Calculated properties

ωB97M-V/SMD//B3LYP-D4 predicts that the OH⁻-mediated breaking of the Si–H bond of SiH₂(NH₂)–H in water (cluster model for H-rich nitride or polysilazane) (1 M etchant, 3 more waters treated explicitly, associative channel) (remark: this method missed its lab check) has a Gibbs energy change ΔG for forming the prereaction complex from the separated reactants at 25 °C of 30.5 kJ mol⁻¹, a ΔG‡(TS1) vs. separated reactants (Si–O formation, 25 °C) of 45.0 kJ mol⁻¹, a ΔG(INT1, adduct) at 25 °C relative to separated reactants of 21.4 kJ mol⁻¹, a Gibbs free energy change from the isolated reactants to the second transition state (hydrogen transfer) at 25 °C of 39.4 kJ mol⁻¹, a Gibbs energy ΔG of the 2nd intermediate (addition complex) relative to the infinitely separated reactants at 25 °C of 9.4 kJ mol⁻¹ and a TS3 free energy referenced to the free reactants (Si-O bond making, 25 °C) of 40.7 kJ mol⁻¹. r²SCAN-D4/SMD//B3LYP-D4 predicts that aqueous H2O attack on the Si-O bond of the Si(C₂H₅)(CH₃)₂-OSiH₃ cluster (silylated oxide or low-k film model) (+3 explicit H2O, pure H2O, direct, no adduct) (remark: this method missed its lab check) has a Gibbs energy change ΔG for forming the prereaction complex from the separated reactants at 25 °C of 18.8 kJ mol⁻¹, a Gibbs energy of the transition state relative to the separated reactants (Si-O forms and Si-O breaks, 25 °C) of 132.7 kJ/mol and a ΔG(separated reactants → product complex) at 25 °C of 24.5 kJ mol⁻¹. PBE0-D3(BJ)/SMD//B3LYP-D4 predicts that the aqueous cleavage of the Si-O bond of Si(OH)F2-OSiH3 (a cluster model of SiO2) by water (4 further explicit waters, in pure water, associative path) (remark: this method missed its lab check) has a Gibbs energy change ΔG for forming the prereaction complex from the separated reactants at 25 °C of 15.4 kJ mol⁻¹, a ΔG‡(TS1) vs. separated reactants (Si–O formation, 25 °C) of 34.9 kJ mol⁻¹, a ΔG(INT1, adduct) at 25 °C relative to separated reactants of 22.0 kJ mol⁻¹, a Gibbs free energy change from the isolated reactants to the second transition state (hydrogen transfer) at 25 °C of 27.7 kJ mol⁻¹, a Gibbs energy ΔG of the 2nd intermediate (addition complex) relative to the infinitely separated reactants at 25 °C of 18.9 kJ mol⁻¹ and a ΔG‡ for H transfer via TS3 measured from the separated reactants at 25 °C of 42.4 kJ mol⁻¹. ωB97M-V/SMD//B3LYP-D4 gives F⁻-mediated splitting of ScCl₂(H₂O)-NHSc(OH)₂(H₂O) (ScN model cluster) at its Sc–N bond under aqueous conditions (3 additional explicit H₂O, etchant at 1 mol L⁻¹, path starting with binding of the new group at the metal center) (remark: this method missed its lab check; includes the metal's uptake of water; the metal may hold too few waters; forms with a further bridge, which can be much lower, were left out) a Gibbs energy change ΔG for forming the prereaction complex from the separated reactants at 25 °C of -86.4 kJ mol⁻¹, a ΔG‡(TS1) vs. separated reactants (Sc–F formation, 25 °C) of -62.1 kJ mol⁻¹, a Gibbs free energy change from the separated reactants to the bond-intact intermediate bearing a new non-water ligand on the metal center at 25 °C of -119.9 kJ mol⁻¹, a ΔG(TS2, Sc–N cleavage + H transfer) vs. separated reactants at 25 °C of -56.6 kJ mol⁻¹ and a ΔG(separated reactants → product complex) at 25 °C of -170.3 kJ mol⁻¹. LC-ωPBE-D3(BJ)/SMD//B3LYP-D4 gives the aqueous cleavage of the Si-F bond of Si(OH)3-F by acid hydrolysis with H3O⁺ (6 further explicit waters, etchant at 1 mol/L, associative path) (remark: this method missed its lab check; probably too high, as the hydronium must stay beside the bond) a Gibbs energy change ΔG for forming the prereaction complex from the separated reactants at 25 °C of 20.9 kJ mol⁻¹, a ΔG‡(TS1) vs. separated reactants (Si–O formation, 25 °C) of 53.0 kJ mol⁻¹, a ΔG(INT1, adduct) at 25 °C relative to separated reactants of 37.9 kJ mol⁻¹, a Gibbs energy ΔG of the 2nd intermediate (addition complex) relative to the infinitely separated reactants at 25 °C of 54.2 kJ mol⁻¹, a Gibbs energy ΔG at 25 °C of the third TS referenced to the separated reactants (Si–F bond rupture accompanied by 2 hydrogen transfers) of 76.7 kJ mol⁻¹ and a ΔG(separated reactants → product complex) at 25 °C of 48.0 kJ mol⁻¹. LC-ωPBE-D3(BJ)/SMD//B3LYP-D4 gives the rupture of the Si–N linkage upon OH⁻ attack on Si(OH)₃–NHSi(NH₂)₃ (a molecular model of silicon nitride) in aqueous media (1 M etchant, 3 more waters treated explicitly, associative channel) (remark: this method missed its lab check) a Gibbs energy change ΔG for forming the prereaction complex from the separated reactants at 25 °C of 7.8 kJ mol⁻¹, a ΔG‡(TS1) vs. separated reactants (Si–O formation, 25 °C) of 49.7 kJ mol⁻¹, a ΔG(INT1, adduct) at 25 °C relative to separated reactants of 29.4 kJ mol⁻¹, a Gibbs free energy change from the isolated reactants to the second transition state (hydrogen transfer) at 25 °C of 57.1 kJ mol⁻¹, a Gibbs energy ΔG of the 2nd intermediate (addition complex) relative to the infinitely separated reactants at 25 °C of 37.6 kJ mol⁻¹ and a Gibbs energy of the third activated complex (breaking of the Si-N bond and transfer of H) minus that of the separated reactants at 25 °C of 43.4 kJ mol⁻¹. ωB97M-V/SMD//B3LYP-D4 gives the aqueous cleavage of the Ge-H bond of GeH2(GeH3)-H (a cluster model of germanium) by OH⁻ with N(CH3)4⁺ (3 further explicit waters, etchant at 1 mol/L, its parts already together, direct path with no adduct) (remark: this method missed its lab check) a Gibbs energy change ΔG for forming the prereaction complex from the separated reactants at 25 °C of 24.5 kJ mol⁻¹, a Gibbs free energy of the intermediate (bond cleaved, new group on the central atom) relative to the separated reactants at 25 °C of 109.1 kJ mol⁻¹ and a ΔG(separated reactants → product complex) at 25 °C of 14.6 kJ mol⁻¹. ωB97M-V/SMD//B3LYP-D4 predicts that acidic Si–Ge hydrolysis (cluster: SiH₂(OH)-GeH₃, model for: SiGe, etchant: aq. H₃O⁺) (adduct-free direct pathway, 1 M etchant, 3 added explicit waters) (remark: this method missed its lab check; probably too high, as the hydronium must stay beside the bond) has a Gibbs energy change ΔG for forming the prereaction complex from the separated reactants at 25 °C of 31.1 kJ mol⁻¹, a ΔG(separated reactants → TS1) at 25 °C for Si–Ge cleavage with Si–O formation and H transfer of 129.7 kJ mol⁻¹, a Gibbs free energy of the intermediate (bond cleaved, new group on the central atom) relative to the separated reactants at 25 °C of 114.2 kJ mol⁻¹ and a ΔG(separated reactants → product complex) at 25 °C of -49.6 kJ mol⁻¹. r²SCAN-D4/SMD//B3LYP-D4 gives the reaction Si(OSiH₃)(OH)F-OSiH₃ + HF + H₃PO₄ (aq, Si-O cleavage, SiO₂ cluster model) (associative reaction path, 1 M etchant as a preformed complex, 3 added explicit waters) (remark: this method missed its lab check) a Gibbs energy change ΔG for forming the prereaction complex from the separated reactants at 25 °C of 19.7 kJ mol⁻¹, a relative Gibbs energy of TS1 (Si-F bond forming and H transfer, 25 °C, separated reactants taken as zero) of 31.2 kJ mol⁻¹, a Gibbs free energy change from the isolated reactants to the second transition state (hydrogen transfer) at 25 °C of 24.4 kJ mol⁻¹, a Gibbs energy ΔG of the 2nd intermediate (addition complex) relative to the infinitely separated reactants at 25 °C of 26.9 kJ mol⁻¹, a ΔG‡ for Si-O bond cleavage via TS3 measured from the separated reactants at 25 °C of 34.8 kJ mol⁻¹ and a ΔG(separated reactants → product complex) at 25 °C of 12.3 kJ mol⁻¹. ωB97M-V/SMD//B3LYP-D4 gives the Ge wet-etch step modeled by Ge-Ge cleavage of the GeH₂(GeH₃)-GeH₃ cluster with F⁻(aq) (adduct-free direct pathway, 1 M etchant, 4 added explicit waters) (remark: this method missed its lab check) a Gibbs energy change ΔG for forming the prereaction complex from the separated reactants at 25 °C of 20.3 kJ mol⁻¹, a ΔG_rel of the first intermediate vs. separated reactants, bond broken and new group bonded to the center, 25 °C of 130.4 kJ mol⁻¹, a Gibbs free energy change at 25 °C from the separated reactants to the second intermediate, with the bond broken and a new group bonded to the central atom of 132.3 kJ mol⁻¹, a ΔG‡ for H transfer via TS3 measured from the separated reactants at 25 °C of 153.9 kJ mol⁻¹ and a ΔG(separated reactants → product complex) at 25 °C of 54.6 kJ mol⁻¹. PBE0-D3(BJ)/SMD//B3LYP-D4 predicts that OH⁻-induced splitting of Ge(OH)F₂-SiH₃ (SiGe model cluster) at its Ge–Si bond under aqueous conditions (1 M etchant, 3 more waters treated explicitly, associative channel) (remark: this method missed its lab check) has a Gibbs energy change ΔG for forming the prereaction complex from the separated reactants at 25 °C of -9.5 kJ mol⁻¹, a relative Gibbs energy of TS1 (Ge-O bond forming and H transfer, 25 °C, separated reactants taken as zero) of 12.7 kJ mol⁻¹, a relative Gibbs energy of the intermediate adduct (25 °C, separated reactants taken as zero) of -47.7 kJ mol⁻¹, a ΔG(TS2, Ge–Si cleavage + H transfer) vs. separated reactants at 25 °C of 92.6 kJ mol⁻¹ and a ΔG(separated reactants → product complex) at 25 °C of -63.4 kJ mol⁻¹. LC-ωPBE-D3(BJ)/SMD//B3LYP-D4 gives the aqueous cleavage of the Zr-O bond of ZrF3-OSi(OH)3 (a cluster model of a silicate of Zr) by water (3 further explicit waters, in pure water, hydrolysis) (remark: this method missed its lab check; includes the metal's uptake of water; the metal may hold too few waters; forms with a further bridge, which can be much lower, were left out) a Gibbs energy change ΔG for forming the prereaction complex from the separated reactants at 25 °C of -71.0 kJ mol⁻¹, a ΔG_TS relative to the free reactants for Zr–O bond scission at 25 °C of -14.3 kJ mol⁻¹ and a ΔG(separated reactants → product complex) at 25 °C of -45.5 kJ mol⁻¹. ωB97M-V/C-PCM//B3LYP-D4 predicts that the breaking of the silicon-silicon bond in Si(OH)₃-SiH₂SiH₃ (a molecular model of silicon) by HF under aqueous conditions (1 M etchant, 3 more waters treated explicitly, associative channel) (remark: this method missed its lab check) has a Gibbs energy change ΔG for forming the prereaction complex from the separated reactants at 25 °C of 19.6 kJ mol⁻¹, a ΔG‡(TS1) vs. separated reactants (Si–F formation, 25 °C) of 61.5 kJ mol⁻¹, a ΔG(INT1, adduct) at 25 °C relative to separated reactants of 38.2 kJ mol⁻¹, a G_rel of the second TS (Si–Si bond rupture, 25 °C, zero at the isolated reactants) of 73.7 kJ mol⁻¹, a Gibbs free energy change at 25 °C from the separated reactants to the second intermediate, with the bond broken and a new group bonded to the central atom of 60.1 kJ mol⁻¹ and a G_rel of the 3rd TS (2 H transfers, T = 25 °C, separated reactants as reference) of 57.5 kJ mol⁻¹. ωB97M-V/SMD//B3LYP-D4 predicts that neutral aqueous hydrolysis of In(OH)₂(H₂O)–AsH₂ (a cluster mimicking InAs) at the In–As bond (2 extra explicit H2O, pure water, hydrolysis reaction) (remark: this method missed its lab check; includes the metal's uptake of water; the metal may hold too few waters) has a Gibbs energy change ΔG for forming the prereaction complex from the separated reactants at 25 °C of -2.5 kJ mol⁻¹, a Gibbs free energy of TS1 relative to the separated reactants (3 H transfers) at 25 °C of 102.6 kJ mol⁻¹, a ΔG of INT relative to isolated reactants at 25 °C (bond uncleaved, no new non-water ligand on the metal) of 47.4 kJ mol⁻¹, a free energy of the second transition state (In–As bond breaking) relative to the isolated reactants at 25 °C of 49.7 kJ mol⁻¹ and a ΔG(separated reactants → product complex) at 25 °C of 45.2 kJ mol⁻¹. ωB97M-V/C-PCM//B3LYP-D4 gives OH⁻-induced splitting of Hf(OH)₃-OHf(OH)₃ (HfO₂ model cluster) at its Hf–O bond under aqueous conditions (4 additional explicit water molecules, 1 M etchant, hydrolysis) (remark: this method missed its lab check; includes the metal's uptake of water; the metal may hold too few waters; forms with a further bridge, which can be much lower, were left out) a Gibbs energy change ΔG for forming the prereaction complex from the separated reactants at 25 °C of -210.4 kJ mol⁻¹, a ΔG_TS relative to the free reactants for Hf–O bond scission at 25 °C of -157.1 kJ mol⁻¹ and a ΔG(separated reactants → product complex) at 25 °C of -192.3 kJ mol⁻¹. ωB97M-V/SMD//B3LYP-D4 gives the cleavage by OH⁻ with N(CH₃)₄⁺ of the Si–N bond of Si(OSiH₃)(NH₂)₂–NHSiH₃, a silicon oxynitride cluster, in aqueous medium (associative reaction path, 1 M etchant as a preformed complex, 3 added explicit waters) (remark: this method missed its lab check) a Gibbs energy change ΔG for forming the prereaction complex from the separated reactants at 25 °C of 27.1 kJ mol⁻¹, a ΔG‡(TS1) vs. separated reactants (Si–O formation, 25 °C) of 48.0 kJ mol⁻¹, a ΔG(INT1, adduct) at 25 °C relative to separated reactants of 7.6 kJ mol⁻¹, a Gibbs free energy change from the isolated reactants to the second transition state (hydrogen transfer) at 25 °C of 48.0 kJ mol⁻¹, a Gibbs energy ΔG of the 2nd intermediate (addition complex) relative to the infinitely separated reactants at 25 °C of 44.6 kJ mol⁻¹ and a ΔG‡ for Si-N bond cleavage via TS3 measured from the separated reactants at 25 °C of 49.3 kJ mol⁻¹. ωB97M-V/SMD//B3LYP-D4 predicts that the aqueous cleavage of the Si-O bond of Si(OSiH3)2(O⁻)-OSiH3 (a cluster model of SiO2 in an alkali) by HF with H3O⁺ (associative reaction path, 1 M etchant as a preformed complex, 3 added explicit waters) (remark: this method missed its lab check) has a Gibbs energy change ΔG for forming the prereaction complex from the separated reactants at 25 °C of -71.9 kJ mol⁻¹, a relative Gibbs energy of TS1 (Si-F bond forming and H transfer, 25 °C, separated reactants taken as zero) of -35.1 kJ mol⁻¹, a ΔG(INT1, adduct) at 25 °C relative to separated reactants of -50.6 kJ mol⁻¹, a Gibbs energy ΔG of the 2nd intermediate (addition complex) relative to the infinitely separated reactants at 25 °C of -47.7 kJ mol⁻¹ and a ΔG(separated reactants → product complex) at 25 °C of -71.5 kJ mol⁻¹. r²SCAN-D4/SMD//B3LYP-D4 predicts that HF₂⁻-induced splitting of Ge(OH)-OGeOH (GeO model cluster) at its Ge–O bond under aqueous conditions (1 M etchant, 3 more waters treated explicitly, associative channel) (remark: this method missed its lab check) has a Gibbs energy change ΔG for forming the prereaction complex from the separated reactants at 25 °C of 22.5 kJ mol⁻¹, a ΔG(INT1, adduct) at 25 °C relative to separated reactants of -32.1 kJ mol⁻¹, a Gibbs free energy change from the isolated reactants to the second transition state (hydrogen transfer) at 25 °C of -24.3 kJ mol⁻¹, a Gibbs energy ΔG of the 2nd intermediate (addition complex) relative to the infinitely separated reactants at 25 °C of -27.4 kJ mol⁻¹, a Gibbs energy of the third transition state relative to the separated reactants (2 Ge-O bonds form and Ge-O breaks, 25 °C) of 25.2 kJ/mol and a ΔG(separated reactants → product complex) at 25 °C of -52.4 kJ mol⁻¹. r²SCAN-D4/SMD//B3LYP-D4 gives OH⁻-induced Si-O bond cleavage of the Si(CH₂OH)(OH)₂-OSiH₃ cluster (low-k film or silane monolayer model) in aqueous solution (1 M etchant, 3 more waters treated explicitly, associative channel) (remark: this method missed its lab check) a Gibbs energy change ΔG for forming the prereaction complex from the separated reactants at 25 °C of -25.3 kJ mol⁻¹, a relative Gibbs energy of TS1 (Si-O bond forming and H transfer, 25 °C, separated reactants taken as zero) of 24.2 kJ mol⁻¹, a relative Gibbs energy of the intermediate adduct (25 °C, separated reactants taken as zero) of -3.3 kJ mol⁻¹, a free energy of the second transition state (Si–O bond breaking) relative to the isolated reactants at 25 °C of 16.5 kJ mol⁻¹ and a ΔG(separated reactants → product complex) at 25 °C of -22.3 kJ mol⁻¹. ωB97M-V/C-PCM//B3LYP-D4 gives the aqueous Sc(OH)₂(H₂O)-OSc(OH)₂(H₂O) + H₃PO₄ reaction (Sc–O cleavage, Sc₂O₃ cluster model) (3 additional explicit H₂O, etchant at 1 mol L⁻¹, path starting with binding of the new group at the metal center) (remark: this method missed its lab check; a structure keeps a stray imaginary mode; includes the metal's uptake of water; the metal may hold too few waters; forms with a further bridge, which can be much lower, were left out) a Gibbs energy change ΔG for forming the prereaction complex from the separated reactants at 25 °C of -132.7 kJ mol⁻¹. r²SCAN-D4/SMD//B3LYP-D4 predicts that the aqueous oxidation of the Si-Si bond of SiH(OSiH3)(SiH3)-SiH3 (a cluster model of silicon's native oxide) by peracetic acid with HF (multi-step oxidation pathway, 3 extra explicit waters, 1 mol L⁻¹ pre-associated etchant) (remark: this method missed its lab check) has a Gibbs energy change ΔG for forming the prereaction complex from the separated reactants at 25 °C of 24.9 kJ mol⁻¹, a Gibbs free energy of the first transition state (Si-O bond formation and 3 H transfers) relative to the separated reactants at 25 °C of 72.1 kJ mol⁻¹, a relative Gibbs energy of the intermediate adduct (25 °C, separated reactants taken as zero) of 63.5 kJ mol⁻¹, a free energy of the second transition state (Si–O bond forming, Si–Si and O–O bonds breaking, hydrogen transfer) with respect to the isolated reactants at 25 °C of 55.5 kJ mol⁻¹ and a ΔG(separated reactants → product complex) at 25 °C of -491.1 kJ mol⁻¹. ωB97M-V/SMD//B3LYP-D4 predicts that aqueous-phase Si–H scission by OH⁻ in the Si(SiH₃)₃-H cluster model of Si (no explicit water beyond the model, etchant concentration 1 mol·L⁻¹, associative mechanism) (remark: this method missed its lab check; with so few waters the separated reactants lie too high, so the etchant seems too reactive) has a Gibbs energy change ΔG for forming the prereaction complex from the separated reactants at 25 °C of 16.8 kJ mol⁻¹, a relative Gibbs energy of the intermediate adduct (25 °C, separated reactants taken as zero) of -18.3 kJ mol⁻¹, a ΔG_TS2 (Si-H breaking + H transfer, T = 25 °C, relative to the free reactants) of 27.6 kJ mol⁻¹ and a ΔG(separated reactants → product complex) at 25 °C of -71.2 kJ mol⁻¹. LC-ωPBE-D3(BJ)/SMD//B3LYP-D4 gives the aqueous cleavage of the Si-Si bond of Si(SiH3)F2-SiH3 (a cluster model of silicon) by HF2⁻ (1 further explicit water, etchant at 1 mol/L, associative path) (remark: this method missed its lab check; with so few waters the separated reactants lie too high, so the etchant seems too reactive) a Gibbs energy change ΔG for forming the prereaction complex from the separated reactants at 25 °C of 31.3 kJ mol⁻¹, a ΔG(INT1, adduct) at 25 °C relative to separated reactants of 3.7 kJ mol⁻¹, a G_rel of the second TS (Si–Si bond rupture, 25 °C, zero at the isolated reactants) of 77.7 kJ mol⁻¹, a Gibbs free energy change at 25 °C from the separated reactants to the second intermediate, with the bond broken and a new group bonded to the central atom of 73.4 kJ mol⁻¹ and a ΔG(separated reactants → product complex) at 25 °C of -127.5 kJ mol⁻¹. r²SCAN-D4/SMD//B3LYP-D4 gives aqueous Si-O scission with the HF/H₃O⁺ pair as the etchant (SiH₂(GeH₃)-OH cluster for SiGe) (associative reaction path, 1 M etchant as a preformed complex, 3 added explicit waters) (remark: this method missed its lab check) a Gibbs energy change ΔG for forming the prereaction complex from the separated reactants at 25 °C of 25.6 kJ mol⁻¹, a Gibbs free energy of the first transition state (Si-F bond formation and 3 H transfers) relative to the separated reactants at 25 °C of 45.8 kJ mol⁻¹, a relative Gibbs energy of the intermediate adduct (25 °C, separated reactants taken as zero) of 13.7 kJ mol⁻¹ and a ΔG(separated reactants → product complex) at 25 °C of 6.0 kJ mol⁻¹. r²SCAN-D4/SMD//B3LYP-D4 gives the aqueous cleavage of the Si-N bond of Si(OH)3-NHSiH3 (a cluster model of silicon nitride) by HF2⁻ (6 further explicit waters, etchant at 1 mol/L, associative path) (remark: this method missed its lab check) a Gibbs energy change ΔG for forming the prereaction complex from the separated reactants at 25 °C of 3.7 kJ mol⁻¹, a ΔG‡(TS1) vs. separated reactants (Si–F formation, 25 °C) of 46.0 kJ mol⁻¹, a relative Gibbs energy of the intermediate adduct (25 °C, separated reactants taken as zero) of -1.5 kJ mol⁻¹, a free energy of the second transition state (Si–N bond breaking) relative to the isolated reactants at 25 °C of 1.1 kJ mol⁻¹ and a ΔG(separated reactants → product complex) at 25 °C of -33.0 kJ mol⁻¹. DLPNO-CCSD(T)/CBS//B3LYP-D4 plus ωB97M-V/SMD solvation gives aqueous Ge–Ge bond scission in the Ge model cluster GeH₂(GeH₃)–GeH₃ by HF (no additional explicit waters, 1 M etchant, direct pathway without adduct formation) (remark: this method missed its lab check) a Gibbs energy change ΔG for forming the prereaction complex from the separated reactants at 25 °C of 22.4 kJ mol⁻¹, a G_rel(TS) referenced to separated reactants, Ge-F bond making, Ge-Ge bond breaking plus H transfer, 25 °C of 208.9 kJ mol⁻¹ and a ΔG(separated reactants → product complex) at 25 °C of 12.7 kJ mol⁻¹. PBE0-D3(BJ)/SMD//B3LYP-D4 gives the neutral hydrolysis of the B–O bond of the borosilicate glass model cluster B(OH)₂–OSi(OH)₃ in water (associative mechanism, in pure water, 2 extra water molecules treated explicitly) (remark: this method missed its lab check) a Gibbs energy change ΔG for forming the prereaction complex from the separated reactants at 25 °C of 6.1 kJ mol⁻¹, a ΔG‡(TS1) vs. separated reactants (B–O formation, 25 °C) of 40.1 kJ mol⁻¹, a ΔG(INT1, adduct) at 25 °C relative to separated reactants of 37.8 kJ mol⁻¹, a Gibbs free energy of TS2 (3 H transfers) relative to the separated reactants at 25 °C of 65.3 kJ mol⁻¹, a Gibbs energy ΔG of the 2nd intermediate (addition complex) relative to the infinitely separated reactants at 25 °C of 55.2 kJ mol⁻¹ and a Gibbs free energy change for forming the third intermediate (adduct) from the isolated reactants at 25 °C of 64.2 kJ mol⁻¹. r²SCAN-D4/SMD//B3LYP-D4 gives the Si–H bond of SiH(GeH₃)₂–H, a SiGe cluster model, cleaved by OH⁻ with N(CH₃)₄⁺ in water (associative reaction path, 1 M etchant as a preformed complex, 3 added explicit waters) (remark: this method missed its lab check) a Gibbs energy change ΔG for forming the prereaction complex from the separated reactants at 25 °C of 27.4 kJ mol⁻¹, a ΔG‡(TS1) vs. separated reactants (Si–O formation, 25 °C) of 48.9 kJ mol⁻¹, a ΔG(INT1, adduct) at 25 °C relative to separated reactants of 23.5 kJ mol⁻¹, a Gibbs free energy change at 25 °C from the separated reactants to the second intermediate, with the bond broken and a new group bonded to the central atom of 46.2 kJ mol⁻¹ and a ΔG(separated reactants → product complex) at 25 °C of -60.7 kJ mol⁻¹. PBE0-D3(BJ)/SMD//B3LYP-D4 gives the aqueous oxidation of the Si-H bond of Si-H at a corner of a ten-atom cage cut from silicon and capped with H, as on a (111) face (a cluster model of silicon) by H2O2 with F⁻ (multi-step oxidation pathway, 3 extra explicit waters, 1 mol L⁻¹ pre-associated etchant) (remark: this method missed its lab check) a Gibbs energy change ΔG for forming the prereaction complex from the separated reactants at 25 °C of 21.7 kJ mol⁻¹, a Gibbs free energy of the first transition state (Si-O bond formation and 2 H transfers) relative to the separated reactants at 25 °C of 84.3 kJ mol⁻¹, a relative Gibbs energy of the intermediate adduct (25 °C, separated reactants taken as zero) of 69.7 kJ mol⁻¹, a ΔG(TS2) vs. separated reactants (O–H formation, Si–H and O–O scission, H transfer, 25 °C) of 115.2 kJ mol⁻¹ and a ΔG(separated reactants → product complex) at 25 °C of -383.3 kJ mol⁻¹. r²SCAN-D4/SMD//B3LYP-D4 predicts that NH₂O⁻-induced splitting of Si(GeH₃)₂(OH)-GeH₃ (SiGe model cluster) at its Si–Ge bond under aqueous conditions (1 M etchant, 3 more waters treated explicitly, associative channel) (remark: this method missed its lab check) has a Gibbs energy change ΔG for forming the prereaction complex from the separated reactants at 25 °C of -26.7 kJ mol⁻¹, a relative Gibbs energy of TS1 (Si-O bond forming and H transfer, 25 °C, separated reactants taken as zero) of 13.5 kJ mol⁻¹, a ΔG(INT1, adduct) at 25 °C relative to separated reactants of -9.1 kJ mol⁻¹, a Gibbs free energy change at 25 °C from the separated reactants to the second intermediate, with the bond broken and a new group bonded to the central atom of -11.5 kJ mol⁻¹, a ΔG‡ for H transfer via TS3 measured from the separated reactants at 25 °C of -13.2 kJ mol⁻¹ and a ΔG(separated reactants → product complex) at 25 °C of -79.7 kJ mol⁻¹. ωB97M-V/SMD//B3LYP-D4 gives F⁻-mediated splitting of Ge(SiH₃)₃-OH (SiGe model cluster) at its Ge–O bond under aqueous conditions (1 M etchant, 3 more waters treated explicitly, associative channel) (remark: this method missed its lab check) a Gibbs energy change ΔG for forming the prereaction complex from the separated reactants at 25 °C of 26.9 kJ mol⁻¹, a ΔG(INT1, adduct) at 25 °C relative to separated reactants of 33.9 kJ mol⁻¹, a Gibbs energy ΔG of the 2nd intermediate (addition complex) relative to the infinitely separated reactants at 25 °C of 73.1 kJ mol⁻¹ and a ΔG(separated reactants → product complex) at 25 °C of 80.2 kJ mol⁻¹. LC-ωPBE-D3(BJ)/SMD//B3LYP-D4 predicts that the aqueous Al(OH)₂(H₂O)-NHAl(OH)₂(H₂O) + H₂SO₄ reaction (Al–N cleavage, AlN cluster model) (1 M pre-complexed etchant, +3 explicit H2O, new metal-ligand bond forms first) (remark: this method missed its lab check; includes the metal's uptake of water; the metal may hold too few waters; forms with a further bridge, which can be much lower, were left out) has a Gibbs energy change ΔG for forming the prereaction complex from the separated reactants at 25 °C of -77.8 kJ mol⁻¹, a ΔG‡(TS1) vs. separated reactants (Al–O formation, 25 °C) of -35.8 kJ mol⁻¹, a ΔG(TS2, Al–N cleavage + H transfer) vs. separated reactants at 25 °C of -19.7 kJ mol⁻¹ and a ΔG(separated reactants → product complex) at 25 °C of -125.5 kJ mol⁻¹.